N vacancy in a stack of monoclinic HfO2(010) between TiN(001) electrodes with 7.5 more O per nm², site in the electrode's interface layer (interface 1), CN(Ti) = 5, 9.4×10¹³ cm⁻² by r2SCAN (remark: one site in one model; the defect moves or rebonds away from this site; includes a wider rearrangement of the stack; not checked against measurements) => formation energy at the metal gate Fermi level, chemical potential from N$_2$ molecules -0.09 eV